Calculated properties

crystal; symmetry; method; result
Ga2AlN2P; P3m1; DFT-PBEsol; "elastic tensor component C33 261.0 GPa; elastic tensor component C44 60.80 GPa; νH 0.286; empirical Vickers hardness estimate 10.23 GPa; longitudinal sound velocity vl (polycrystalline) 7.032 km s⁻¹; polycrystalline shear wave velocity 3.853 km s⁻¹"
hexagonal V4AgAlC2; P-6m2; DFT-PBEsol; "elastic tensor component C33 313.9 GPa; elastic tensor component C44 84.15 GPa; νH 0.254; longitudinal sound velocity vl (polycrystalline) 7.157 km s⁻¹; polycrystalline shear wave velocity 4.109 km s⁻¹; Debye temperature from elastic wave velocities 594.3 K"
rhombohedral RuCuAl4; R-3m; DFT-PBEsol; "elastic tensor component C33 203.8 GPa; elastic tensor component C44 40.18 GPa; isotropically averaged Drude plasma energy 5.769 eV; basal-plane Drude plasma energy ħω_p 6.510 eV; Drude plasma energy ħω_p along the c axis 3.882 eV; orientationally averaged ρλ figure of merit 11.74 10⁻¹⁶ Ω m²"
hexagonal Ti3Cu4Sn2; P-62m; DFT-PBEsol; "elastic tensor component C33 189.3 GPa; elastic tensor component C44 75.96 GPa; νH 0.301; longitudinal sound velocity vl (polycrystalline) 5.313 km s⁻¹; polycrystalline shear wave velocity 2.832 km s⁻¹; Debye temperature from elastic wave velocities 377.4 K"
rhombohedral Mg2AsH; R-3m; DFT-PBEsol; "elastic tensor component C33 88.10 GPa; elastic tensor component C44 10.90 GPa; νH 0.294; longitudinal sound velocity vl (polycrystalline) 5.428 km s⁻¹; polycrystalline shear wave velocity 2.930 km s⁻¹; Debye temperature from elastic wave velocities 348.1 K"
tetragonal YRhAl5; P4/mmm; DFT-PBEsol; "elastic tensor component C33 205.2 GPa; elastic tensor component C44 70.97 GPa; νH 0.219; longitudinal sound velocity vl (polycrystalline) 6.673 km s⁻¹; polycrystalline shear wave velocity 4.004 km s⁻¹; Debye temperature from elastic wave velocities 505.7 K"
trigonal MgLaPt2P2; P-3m1; DFT-PBEsol; "elastic tensor component C33 113.0 GPa; elastic tensor component C44 25.39 GPa; νH 0.360; longitudinal sound velocity vl (polycrystalline) 4.168 km s⁻¹; polycrystalline shear wave velocity 1.950 km s⁻¹; Debye temperature from elastic wave velocities 247.8 K"
LaCu2B2C; I4/mmm; DFT-PBEsol; "elastic tensor component C33 160.3 GPa; elastic tensor component C44 66.76 GPa; isotropically averaged Drude plasma energy 4.984 eV; basal-plane Drude plasma energy ħω_p 5.118 eV; Drude plasma energy ħω_p along the c axis 4.705 eV; orientationally averaged ρλ figure of merit 11.13 10⁻¹⁶ Ω m²"
BaRhGa; P4/nmm; DFT-PBEsol; "elastic tensor component C33 20.57 GPa; elastic tensor component C44 9.59 GPa; νH 0.245; longitudinal sound velocity vl (polycrystalline) 2.782 km s⁻¹; polycrystalline shear wave velocity 1.618 km s⁻¹; Debye temperature from elastic wave velocities 180.7 K"
rhombohedral Nb2Ti3Mn; R-3m; DFT-PBEsol; "elastic tensor component C33 263.7 GPa; elastic tensor component C44 54.29 GPa; νH 0.330; longitudinal sound velocity vl (polycrystalline) 6.001 km s⁻¹; polycrystalline shear wave velocity 3.020 km s⁻¹; Debye temperature from elastic wave velocities 402.8 K"
BaZrIr; P4/nmm; DFT-PBEsol; "elastic tensor component C33 41.89 GPa; elastic tensor component C44 11.94 GPa; isotropically averaged Drude plasma energy 3.136 eV; basal-plane Drude plasma energy ħω_p 3.154 eV; orientationally averaged ρλ figure of merit 17.03 10⁻¹⁶ Ω m²; product of resistivity and electron mean free path in the ab plane 17.00 10⁻¹⁶ Ω m²"
CaIr2SiP; I4mm; DFT-PBEsol; "elastic tensor component C33 254.1 GPa; elastic tensor component C44 89.55 GPa; isotropically averaged Drude plasma energy 3.956 eV; basal-plane Drude plasma energy ħω_p 3.646 eV; Drude plasma energy ħω_p along the c axis 4.512 eV; orientationally averaged ρλ figure of merit 18.94 10⁻¹⁶ Ω m²"
tetragonal TaNbCu3Al3; P4mm; DFT-PBEsol; "elastic tensor component C33 204.3 GPa; elastic tensor component C44 76.69 GPa; νH 0.298; longitudinal sound velocity vl (polycrystalline) 5.524 km s⁻¹; polycrystalline shear wave velocity 2.962 km s⁻¹; Debye temperature from elastic wave velocities 403.8 K"
tetragonal TiAlN2; I4_1/amd; DFT-PBEsol; "elastic tensor component C33 538.0 GPa; elastic tensor component C44 210.9 GPa; νH 0.206; longitudinal sound velocity vl (polycrystalline) 10.65 km s⁻¹; polycrystalline shear wave velocity 6.477 km s⁻¹; Debye temperature from elastic wave velocities 1029 K"
MgCuAs; P63/mmc; DFT-PBEsol; "elastic tensor component C33 86.47 GPa; elastic tensor component C44 11.24 GPa; νH 0.368; longitudinal sound velocity vl (polycrystalline) 4.494 km s⁻¹; polycrystalline shear wave velocity 2.053 km s⁻¹; Debye temperature from elastic wave velocities 269.0 K"
trigonal PbGe9Si2; P3m1; DFT-PBEsol; "elastic tensor component C33 134.9 GPa; elastic tensor component C44 30.91 GPa; νH 0.265; longitudinal sound velocity vl (polycrystalline) 4.591 km s⁻¹; polycrystalline shear wave velocity 2.596 km s⁻¹; Debye temperature from elastic wave velocities 300.1 K"
rhombohedral Y2GeBr2; R-3m; rVV10; "elastic tensor component C33 38.32 GPa; elastic tensor component C44 11.73 GPa; νH 0.260"
tetragonal Sr2RuCuSi2; P-4m2; DFT-PBEsol; "elastic tensor component C33 27.21 GPa; elastic tensor component C44 24.95 GPa; isotropically averaged Drude plasma energy 3.046 eV; basal-plane Drude plasma energy ħω_p 3.241 eV; Drude plasma energy ħω_p along the c axis 2.611 eV; orientationally averaged ρλ figure of merit 22.02 10⁻¹⁶ Ω m²"
tetragonal W8SiGe3; P422; DFT-PBEsol; "elastic tensor component C33 394.6 GPa; elastic tensor component C44 121.8 GPa; νH 0.343; longitudinal sound velocity vl (polycrystalline) 5.023 km s⁻¹; polycrystalline shear wave velocity 2.458 km s⁻¹; Debye temperature from elastic wave velocities 334.0 K"
trigonal Zr2S2SeTe; P3m1; HSE06+D3(BJ); "elastic tensor component C33 59.16 GPa; elastic tensor component C44 17.72 GPa; νH 0.216"
Sr2Cd2SiGe; P4mm; DFT-HSE06; "elastic tensor component C33 78.64 GPa; elastic tensor component C44 31.26 GPa; νH 0.228; longitudinal sound velocity vl (polycrystalline) 4.043 km s⁻¹; polycrystalline shear wave velocity 2.401 km s⁻¹; Debye temperature from elastic wave velocities 266.5 K"
hexagonal YPdAs; P6_3mc; DFT-HSE06; "elastic tensor component C33 131.7 GPa; elastic tensor component C44 46.50 GPa; νH 0.316; longitudinal sound velocity vl (polycrystalline) 4.717 km s⁻¹; polycrystalline shear wave velocity 2.446 km s⁻¹; Debye temperature from elastic wave velocities 301.4 K"
tetragonal B2PSb; I-42d; DFT-PBEsol; "elastic tensor component C33 252.3 GPa; elastic tensor component C44 141.9 GPa; νH 0.161; empirical Vickers hardness estimate 17.89 GPa; longitudinal sound velocity vl (polycrystalline) 7.625 km s⁻¹; polycrystalline shear wave velocity 4.845 km s⁻¹"
rhombohedral Cd3ZnSe2Te2; R3m; DFT-PBEsol; "elastic tensor component C33 80.93 GPa; elastic tensor component C44 14.51 GPa; νH 0.344; longitudinal sound velocity vl (polycrystalline) 3.508 km s⁻¹; polycrystalline shear wave velocity 1.712 km s⁻¹; Debye temperature from elastic wave velocities 185.2 K"